Compound & Symmetry & Case & Method & Remark & Result \\
\hline
InN₂Sc & R3̄m, No. 166 & (112̄0) slab, film 6.5 angstroms in thickness & r²SCAN & doubtful: it includes the strain energy of another functional's geometry & surface energy γ 2.18 J/m² \\
AsLiSe₂ & C2/m, No. 12 & (110) slab, film 5.4 angstroms in thickness & HSE06@PBE & - & E_vac − E_CBM 4.69 eV \\
HgSe₂Zn & P6₃mc, No. 186 & (101̄0) slab, film 10.8 angstroms in thickness & PBE+D4 & doubtful: it includes the strain energy of another functional's geometry & surface energy γ 0.37 J/m² \\
AsNi₂P & C2/m, No. 12 & (010) slab, film 3.5 angstroms in thickness & GGA-PBEsol & - & WF 4.81 eV \\